RbNbO3 (rubidium niobate) [Cc] was studied in HSE06, where its calculated energy band gap equals 4.70 eV.
TiPd2PbO5 [Cmmm] was studied in r2SCAN, where its mass per unit volume equals 7.80 g/cc and its cohesion energy equals 4.95 eV/atom.
AgSbTe3 [P63/mmc] was studied in r2SCAN+rVV10, where its heat of formation equals 0.12 eV/atom.
Within r2SCAN, GaFe3Ti3Ge2 [P-62m] is found to have a magnetic moment of 0.00 μ_B/atom.
Within r2SCAN+rVV10, ScAuTe3 [P2_1/m] is found to have a heat of formation of -0.65 eV/atom.
Ag2Ti3Ge3 [P4/mmm] was studied in r2SCAN, where its heat of formation equals -0.16 eV/atom.
GaNi3Mn2 [P-3m1] (double counting: fixed, bands: r2scan, kelvin: 600) was studied in r2SCAN+DMFT at 600 K with a fixed double counting, paramagnetic, where its paramagnetic DMFT band gap equals 0.0 eV, its largest long-lived local moment of the paramagnet along a single axis from dynamical mean-field theory equals 3.52 μ_B and its largest equal-time local moment along one axis in DMFT equals 3.69 μ_B.
Mo2Zn3N4 [R-3m] was studied in r2SCAN, where its atomic volume equals 11.3 Å3/atom.
Within r2SCAN+U+rVV10, SnCoF7 [Imma] is found to have an atomic volume of 14.4 Å3/atom.
Ag12PdAu3Te6Cl2 [R32] was studied in r2SCAN+rVV10, where its shear modulus G equals 8.9 GPa and its Young modulus equals 25.2 GPa.
Li4CaSeI4 [I4/mmm] was studied in r2SCAN, where its mass per unit volume equals 3.95 g/cc, its decomposition energy (negative if stable) equals 36 meV atom⁻¹ and its cohesion energy equals 3.14 eV/atom.
Within r2SCAN, Zr2AlNi2N5 [Pc] is found to have an atomic volume of 10.9 Å3/atom.